Calculated properties

| Crystal | Symmetry | System | Functional | Result |
|---|---|---|---|---|
| chalcopyrite silver gallium selenide | - | substitutional tin on the silver site, on 1 of 8 sublattice sites | r²SCAN | lattice constant a 6.109 Å; lattice constant c 11.03 Å; mean distance from the doped site to its 4 nearest neighbours 2.879 Å; change in volume per atom 3.446 % |
| Ni3CuAl4 | Im-3m | substitutional cadmium on the aluminum site, on 1 of 16 sublattice sites | r²SCAN | lattice constant a 5.797 Å; mean distance from the doped site to its 8 nearest neighbours 2.603 Å; change in volume per atom 1.597 % |
| YCu4 | I4/mmm | (001) surface, 6.7 Å film | HSE | density of states within about 0.2 eV of the Fermi level 0.322 states/eV per atom |
| Al2SbP | P-4m2 | - | PBEsol+D3(BJ) | volume 24 Å³ per atom |